Computed values

Task: estimate the CHGNet 0.3.0 (machine-learned potential) result for HfTi3O8 (P2/m).
Answer: volume 11.2 Å³ per atom

Task: estimate the DFT (PBEsol) result for SnSi5Ge6 (P3m1).
Answer: volume 23.1 Å³ per atom

Q: What does DFT (r2SCAN) give for C40 HfSn₂ (+2.4% biaxial strain in the (0001) plane)?
A: The volume is 23.2 Å³ per atom.

Q: What does DFT (PBE) give for SmCoNi₃C (No. 191)?
A: The volume is 12.6 Å³ per atom.

Q: What does DFT (PBEsol) give for Si₂CGe (No. 156) (+0.75% uniaxial strain along [1-100])?
A: The volume is 14.9 Å³ per atom.

Task: estimate the PET-OMat-S (machine-learned potential) result for Pt₃Zn₃Sn₂ (No. 187) (+1.5% biaxial strain in the (0001) plane).
Answer: volume 17.5 Å³ per atom

Q: What does DFT (PBEsol) give for Mg₂Zn₃CdO₆ (No. 8) (-1.5% uniaxial strain along [010])?
A: The volume is 12.5 Å³ per atom.

Task: estimate the GFN1-xTB (tight binding) result for SnSi₄C₅ (No. 156) (+3% uniaxial strain along [1-100]).
Answer: volume 11.9 Å³ per atom

Q: What does PET-OMat-S (machine-learned potential) give for CaSnPbCl6 (P312) (-2.4% biaxial strain in the (0001) plane)?
A: The volume is 30.6 Å³ per atom.

Task: estimate the DFT (r2SCAN) result for GeSi₇ (No. 6) (+1.2% uniaxial strain along [001]).
Answer: volume 20.6 Å³ per atom

Q: What does DFT (PBEsol) give for NaLiAsPN4 (I-4) (-0.75% uniaxial strain along [001])?
A: The volume is 10.9 Å³ per atom.

Task: estimate the GFN1-xTB (tight binding) result for Co2NiSi6 (C2/m) (Immm order).
Answer: volume 14.0 Å³ per atom